r2SCAN+rVV10//rev-vdW-DF2 gives PtCl2(CO)2* → PtCl2(CO)* + CO* on Si-terminated PtSi(011) (lattice parameters b < a < c) (remark: the same calculation in rev-vdW-DF2 missed its lab check; a pose with a barely broken bond is lower; it probably has a faster way to split; only an estimate, as no saddle converged) a barrier height from the adsorbed reactant to the transition state of 0.07 eV.

BEEF-vdW on rescaled rev-vdW-DF2 geometries gives Si-terminated IrSi(011) with one Si atom in the surface plane replaced by W (b < a < c setting) (remark: the same calculation in rev-vdW-DF2 missed its lab check on pure metals) a W_Si defect formation energy with chemical potentials from solid W and solid Si of 2.97 eV.

r2SCAN meta-GGA gives an O atom (bonded to 2 In and 2 Zn; 3.71 Å from the defect) at interstitial H (charge -1; as H on metal; nearest metals Zn at 1.8 Å, In at 1.8 Å, In at 2.8 Å, Ga at 2.9 Å and In at 3.0 Å) in non-crystalline In–Ga–Zn oxide with [In]:[Ga]:[Zn] = 4:1:1 (remark: not checked against measurements; a learned potential made the glass; usually not the lowest form at this charge; without the cell's charged background, about 0.2 eV higher per unit of positive charge; with the core hole its sign may differ) an initial-state ΔBE(O 1s) vs. the O mean in the defect-free film of -0.27 eV and an initial-state O 1s core-level binding energy shift relative to the same atom in the defect-free structure of -0.19 eV.

r2SCAN-D4/SMD//B3LYP-D4 predicts that HF-induced Si–C bond rupture in Si(OH)F2-CH2SiH3 (a molecular model of SiC or SiCO) in aqueous media (plus 3 explicit H2O, etchant conc. 1 M, proceeding associatively on a path other than the lowest found) (remark: this method missed its lab check) has a Gibbs free energy of activation ΔG‡ at 25 °C for the greatest climb from the reactants or any previously reached minimum of 130.2 kJ/mol.

optB88-vdW//rev-vdW-DF2 predicts that CH3N(CH2)CH2CH2N(CH3)CH3 loss from surface-bound Ni(CH3N(CH2)CH2CH2N(CH3)CH3), with both fragments remaining adsorbed, on Ni/Si-terminated NiSi(111) (remark: this method puts whole depositions too far uphill) has a ΔEr (each adsorbed species calculated separately) of 0.44 eV.

harmonic transition-state theory on optB88-vdW//rev-vdW-DF2 predicts that the reaction Ni(acac)2* → Ni(acac)* + acac* on Al/Ni-terminated NiAl(110) precovered with 2.4 CH3 per nm² (1.64 nm² cell, acac: acetylacetonate) (remark: the same calculation in rev-vdW-DF2 missed its lab check on clean surfaces' barriers; any barrier to entering the layer is left out; only an estimate, as no saddle converged; may be too fast, as any rise to the separated fragments isn't counted) has a decadic logarithm of the reactive sticking coefficient at 300 °C in the absence of blocking by the layer of 0.0.

r2SCAN with HSE06 band edges gives a gallium-for-tantalum substitution in B-tantalum pentoxide (using elemental reference phases for the atomic chemical potentials) (remark: not checked against measurements) a ΔHf (EF = E_VBM + Eg/2) of 5.82 eV and an energetically most favorable charge state, Fermi level halfway between VBM and CBM of -2 e.

ωB97M-V//r2SCAN+rVV10 gives the ligand transfer F* + AlCl(CH3)2 → CH3* + AlFCl(CH3), which hands CH3 to a top Hf atom (originally bonded to 5 F and 3 O; already with 1 CH3 in place of as many F) on fluorinated monoclinic HfO2(-111), with 18.3 F per nm² (1.31 nm² cell) (remark: not checked against measurements; a surface atom is also pulled from its site; the product has a lower form; the starting surface has a lower form; the surface is metastable, as it has a lower form) an energy of reaction between the separated reactants and the separated products of 1.32 eV and a desorption energy (E_des) of the gas-phase product of 2.30 eV.

r2SCAN ΔSCF gives a pair made of a nitrogen-for-oxygen substitution and a nitrogen-for-oxygen substitution in hafnium silicate (HfSiO4) (I4_1/amd, no. 141) (charge 0, atom: N with 1 N at 1.53 Å, 1 Si at 1.69 Å and 1 Hf at 2.06 Å, part of the defect) (remark: such values missed their lab check) a N 1s core-level shift with respect to N_O in the -1 charge state of 2.53 eV, an initial-state term of ΔEB(N 1s) (reference: N on the O site, defect charge -1) of 2.42 eV and a core-hole screening contribution to the N 1s binding-energy shift with respect to substitutional N_O with charge -1 of 0.11 eV.

a collision-limit estimate on PBE0-D3(BJ) gives the gas-phase reaction Y(nPr)Cl2 → YCl2 + nPr (remark: not checked against measurements) a log10 of an upper bound on the high-pressure rate constant in s⁻¹ at 200 °C of -10.4, a log10 of an upper bound on the high-pressure rate constant in s⁻¹ at 300 °C of -5.2 and a log10 of an upper bound on the high-pressure rate constant in s⁻¹ at 400 °C of -1.5.

r2SCAN meta-GGA predicts that germanium (Ge) (Fd-3m, no. 227) (under uniaxial tension along [110], all other stress components relaxed) has a volume change at 15% tensile strain of 8.0 %, a volume change at 17.5% tensile strain of 8.8 %, a volume change at 20% tensile strain of 8.7 %, a volume change at 22.5% tensile strain of 8.5 %, a volume change at 25% tensile strain of 8.0 % and a volume change at 27.5% tensile strain of 6.8 %.

DFT (PBEsol) gives Hf0.5Zr0.5O2:Sc (6.25 cat%) in the monoclinic P21/c phase with compensating V_O on 1.56% of sites (-2% biaxial strain relative to the polar phase's (001) plane, lowest-energy orientation for this phase, one Hf15Zr15Sc2O63 SQS cell) (remark: not checked against measurements) an energy above the polar Pca2_1 film of -42.9 meV per formula unit.

PBEsol ΔSCF on r2SCAN+rVV10 geometries predicts that an S atom (bonded to H and C, and to Al of the surface) of intact adsorbed EtSH on bare AlN(10-10) (coverage 1.08 per nm²) (remark: not checked against measurements; at best metastable, as a reacted form is lower) has a S 2p3/2 core-level shift (CLS) referenced to S bonded to H and C in gas-phase C2H5SH of 0.12 eV.

r2SCAN+rVV10 predicts that polar o-ZrO2 co-doped on the cation sublattice with Y (6.25%) and Nb (6.25%) ((001) epitaxial film, biaxial strain of -2%, alloy modelled by one Zr28Y2Nb2O64 SQS, spatially uniform switching by oxygen transit through the metal planes, via Pbcm) (remark: not checked against measurements) has a barrier height for polarization switching of 111.7 meV per formula unit, a relative energy of the reversed state (initial state = 0, dopants not redistributed) of 0.4 meV per formula unit and a half the switched polarization along c of 64.5 μC/cm2.

r2SCAN-D4//ωB97X-D3(BJ) gives the gas-phase dissociative ionization e⁻ + Lu(OH)2 → Lu(OH) + OH⁺ + 2 e⁻ (remark: not checked against measurements) a thermodynamic threshold (T = 0 K) of 17.79 eV.

r2SCAN ΔSCF on r2SCAN+rVV10 geometries gives a Hf atom (in C6H18HfN3; bonded to 3 N, and to 2 O of the surface) of the adsorbed product of the step O-Hf(NEtMe)3* + NH3 → O-Hf(NH2)(NEtMe)2* + HNEtMe (earlier: Hf(NEtMe)4 binds at O-H and loses NEtMe as HNEtMe) on low-cristobalite SiO2 (101) facet terminated by single silanols at 4.9/nm² (adsorbed at a surface density of 0.61 × 10¹⁴ per cm²) (remark: its lab check passed, but had no case like this; its calibration, in a metal, may not carry over; the product may have lower forms; less sure for a transition metal in a compound) a BE(Hf 4f7/2) relative to E_vac of the surface prior to adsorption (single-line experimental calibration) of 21.04 eV.

PBEsol on HSE06 geometries gives C on Al's site next to N on O's site in alpha-Al2O3 (R-3c) (charge +1, spin 1/2, about C1 symmetry, nucleus: Al with 5 O at 1.76 to 2.06 Å and 1 N at 2.13 Å, 2.13 Å from the atom with the most spin) (remark: this charge is never the stable one) a ²⁷Al quadrupolar coupling constant of -6.09 MHz and a N↑ − N↓ in the atom's Voronoi cell of -0.002 electrons.

LAK gives Td-niobium iridium tetratelluride (relaxed using the r2SCAN functional, a the shortest axis and c the longest) (remark: without dispersion, so weakly bound layers or chains may lie too far apart; its Fermi surface is small, so slight doping could change this greatly) an a-axis ρ₀λ figure of merit in the constant-mean-free-path approximation of 93.0 ×10⁻¹⁶ Ω m², a ρλ along the b axis at constant λ of 881 ×10⁻¹⁶ Ω m², a ρλ along the c axis at constant λ of 339 ×10⁻¹⁶ Ω m² and a resistivity × mean free path (constant MFP, based on direction-averaged conductivity) of 202 ×10⁻¹⁶ Ω m².

r2SCAN meta-GGA predicts that a Zn atom (neighbours O at 1.95, 1.97, 1.97 and 2.21 Å; H at 1.83 Å; nearest metal Zn at 2.83 Å; 1.83 Å from the defect) at interstitial H (charge 0; as H on metal; nearest metals Zn at 1.8 Å, Zn at 1.8 Å, In at 2.9 Å, In at 3.0 Å and Zn at 3.2 Å) in amorphous indium zinc oxide with an atomic In:Zn ratio of 1:1 (remark: a learned potential made the glass; the structure isn't a minimum in HSE06; this form is never the stable one in HSE06) has a s-projected atomic spin population (PAW sphere) of -0.009 electrons, a p spin population ρp inside the atom's PAW sphere of 0.005 electrons and a d spin density integrated over the atom's PAW sphere of 0.053 electrons.

HISS gives a vacancy of Ga in InGaZnO4 (P2/m) (with its cations ordered, net spin 0 μB at charge -1 and 1 μB at charge -2, in a metastable form at charge -1) (remark: one charge is never the lowest (negative U); the same atoms are lower as another defect; a lower electronic state was found; one charge would lose its carrier to a band; this method missed its lab check) a (−/2−) charge transition level above the VBM of -0.32 eV and a (−/2−) charge transition level below the CBM of 4.36 eV.

ωB97X-D3(BJ) gives an intermediate of the gas-phase reaction SiCl(CH3)3 + Si(NH2)(OSiH3)3 → Si(CH3)3(NH2) + SiCl(OSiH3)3 (singlet, whose only reacting bonds are the old Si-N and the new Si-N; second reactant: a molecular model of an amino group on oxide; surface modeled: silicon oxynitride) an entropy with respect to the infinitely separated reactants (298 K, 1 bar) of -210.8 J/(mol K), a length of the extra chlorine-hydrogen bond connecting the two reaction partners of 1.79 Å, a Mayer bond order for the additional inter-reactant Cl-H bond of 0.39 and a Hirshfeld partial charge summed over the first reactant's atoms of -0.09 e.

rev-vdW-DF2//r2SCAN+rVV10 gives the reaction 1/2 O2(g) → O(surface) on 1L MoS2, adsorbed oxygen at an areal density of 2.9 atoms/nm² (1.40 nm² surface cell) (remark: not checked against measurements; this coverage is unstable against its neighbours, or a lower structure was missed) a mean energy change of the reaction on going from zero to this coverage of -0.52 eV and an average ΔE of reaction over the coverage range from 0.7 per nm² to the present coverage of -0.51 eV.

r2SCAN+rVV10 predicts that the reaction Si2H6(g) → SiH3* + SiH3* (dissociative adsorption; SiH3 goes to the Ge atom and SiH3 to the Si atom) at neighbouring atoms of two dimers in one row (bare Si and bare Ge) on 2×1-reconstructed Si(001), otherwise H-terminated (2.36 nm² surface cell) has a ZPE shift of the forward reaction barrier, from the adsorbed state of 0.01 eV, a ZPE(TS) − ZPE(separated reactants) of 0.02 eV, a zero-point correction to E_ads before reaction of 0.01 eV and a ZPE correction to the reaction energy, separated reactants → product of 0.05 eV.

r2SCAN meta-GGA predicts that interstitial oxygen at the (114)/[1-10] symmetric tilt boundary in MoSi2 (C11b structure) (most favorable segregation site, 1 solute per 0.81 nm²) has a distance between the oxygen solute and its closest silicon neighbor of 1.66 Å, a q_Bader of the O solute of -1.81 e and a Voronoi polyhedral volume of the O solute atom of 10.5 Å^3.

B2GP-PLYP-D3(BJ)//ωB97X-D3(BJ) gives ion-pair production in the gas phase (e + RhCl(PF3)2 → PF3⁺ + RhCl(PF3)⁻ + e) (remark: not checked against measurements) a thermodynamic threshold (T = 0 K) of 10.26 eV.

r2SCAN+rVV10 predicts that 3R-stacked bilayer WS2 (AbA BcB) (sites labeled bottom to top, uppercase for anions, external vertical field D/ε0, upward taken as positive, frozen geometry, potential in the vacuum above minus that below, external linear potential removed) (remark: not checked against measurements) has a step in electrostatic potential at an applied E-field of 2 V nm⁻¹ of 1981.8 mV.

PBE0-D3(BJ)//ωB97X-D3(BJ) gives the gas-phase DEA channel Ru(OH) + e⁻ → Ru⁻ + OH (remark: not checked against measurements; an atom's spin-orbit lowering may be too small) a thermodynamic threshold (T = 0 K) of 2.42 eV.

r2SCAN+rVV10//rev-vdW-DF2 predicts that decomposition of adsorbed RuCl2(CO)2 to adsorbed RuCl2(CO) and adsorbed CO on the Ru(0001) surface (remark: this method puts whole depositions too far uphill) has a ΔEr (each adsorbed species calculated separately) of 0.33 eV.

r2SCAN meta-GGA gives a carbon-for-oxygen substitution in ordered Hf0.5Zr0.5O2 (Pc, no. 7) (polar orthorhombic phase, Hf and Zr in alternate (001) planes, charge -2, at a 4-fold site of O, C1 symmetry, local vibrational mode: the only one) (remark: its lab check passed, but had no case like this) a harmonic isotope shift ν(¹³C) − ν(¹²C) for substitution of the defect C atom of -26.0 cm⁻¹.

HSE06 hybrid DFT predicts that a Zn atom (bonded to 4 O at 1.89 to 2.01 Å; 6.5 Å into the amorphous In3GaZn2O8 from the interface) in a stack of amorphous Al2O3 film on amorphous In3GaZn2O8 (remark: one small model of the interface) has an IAO atomic charge of zinc in the electronic ground state of 1.53 e.

HSE06 hybrid DFT gives a mercury-for-silicon substitution in beta-silicon nitride (P6_3/m, no. 176) (global-minimum configuration found for each charge state) (remark: not checked against measurements) a (−/2−) charge transition level above the VBM of 1.56 eV, a pressure coefficient of the (-1/-2) transition level relative to the valence band maximum of 13 meV/GPa and a d[EC − ε(-1/-2)]/dP of 1 meV/GPa.

transition-state theory on r2SCAN+rVV10 gives a single Mo adatom on W(110) with Ni in a quarter of its top layer (remark: not checked against measurements; the added element's arrangement is assumed; the prefactor is assumed, and may be tenfold off) an exchange rate per path with a surface atom at 25 °C of 4.8e-15 s⁻¹, an exchange rate per path with a surface atom at 100 °C of 1.2e-09 s⁻¹, an exchange rate per path with a surface atom at 250 °C of 0.0017 s⁻¹ and an exchange rate per path with a surface atom at 400 °C of 4.3 s⁻¹.